{"compound": "monoclinic BiAg3Te4", "space_group": "C2/m, monoclinic", "method": "r2SCAN+rVV10", "atomic volume [Å^3/atom]": 27.2}
{"compound": "tetragonal RuNi23Co8", "space_group": "P4/mmm, tetragonal", "method": "r²SCAN", "atomic volume [Å^3/atom]": 10.8}
{"compound": "Sc4PdTe", "space_group": "Pnma", "method": "r²SCAN", "atomic volume [Å^3/atom]": 21.9}
{"compound": "monoclinic HfMg16Ge8Si7N32", "space_group": "Cm, monoclinic", "method": "r2SCANh", "atomic volume [Å^3/atom]": 11.2}
{"compound": "hexagonal Zn2Ni3Hf3", "space_group": "P6_3/mcm, hexagonal", "method": "r²SCAN", "atomic volume [Å^3/atom]": 15.2}
{"compound": "triclinic Zn16Si16Sb31N", "space_group": "P1, triclinic", "system": "no spin", "method": "HSEsol", "atomic volume [Å^3/atom]": 26.3}
{"compound": "Pb8Ge7MoF48", "space_group": "P-1", "method": "PBE0", "atomic volume [Å^3/atom]": 16.3}
{"compound": "Mg2CdWO6", "space_group": "P-1", "method": "HSE06", "atomic volume [Å^3/atom]": 11.9}
{"compound": "monoclinic AuSi31", "space_group": "Cm, monoclinic", "method": "r²SCAN", "atomic volume [Å^3/atom]": 20.1}
{"compound": "o-MgB12C2", "method": "r2SCAN+rVV10", "atomic volume [Å^3/atom]": 7.2}
{"compound": "orthorhombic ZnErRbSe3", "space_group": "Cmcm, orthorhombic", "method": "r2SCAN+rVV10", "atomic volume [Å^3/atom]": 27.5}
{"compound": "tetragonal Cu3Pt4Ge", "space_group": "I4/mmm, tetragonal", "method": "r²SCAN", "atomic volume [Å^3/atom]": 13.7}
{"compound": "TiTaN", "space_group": "Pmn21", "method": "PBEsol", "atomic volume [Å^3/atom]": 12.5}
{"compound": "Ta5Se2", "space_group": "I4/mmm", "method": "r2SCAN+rVV10", "atomic volume [Å^3/atom]": 18.8}
{"compound": "trigonal Hf3Se2", "space_group": "P-3m1, trigonal", "method": "r²SCAN", "atomic volume [Å^3/atom]": 24.3}
{"compound": "perovskite VMnO3", "method": "HSE06", "atomic volume [Å^3/atom]": 9.9}
{"compound": "tetragonal HgMg3S4", "space_group": "I-42m, tetragonal", "method": "HSE06", "atomic volume [Å^3/atom]": 23.4}
{"compound": "rhombohedral ScBiTe3", "space_group": "R3m, rhombohedral", "method": "r2SCAN+rVV10", "atomic volume [Å^3/atom]": 32.3}
{"compound": "hexagonal Al3BC", "space_group": "P6_3/mmc, hexagonal", "method": "HSE06", "atomic volume [Å^3/atom]": 12.1}
{"compound": "orthorhombic HfAs2", "space_group": "Pnma, orthorhombic", "method": "r²SCAN", "atomic volume [Å^3/atom]": 18.7}
{"compound": "Ga2VO4", "space_group": "Imma", "method": "r2SCAN+U+rVV10", "atomic volume [Å^3/atom]": 10.4}
{"compound": "Mg2CdTeO6", "space_group": "R3", "method": "HSE06", "atomic volume [Å^3/atom]": 11.4}
{"compound": "tetragonal Ga7In8FeSb16", "space_group": "I-42m, tetragonal", "method": "r2SCAN+rVV10", "atomic volume [Å^3/atom]": 31.4}
{"compound": "orthorhombic CrNdB4", "space_group": "Pbam, orthorhombic", "system": "no spin", "method": "r2SCAN+rVV10", "atomic volume [Å^3/atom]": 10.3}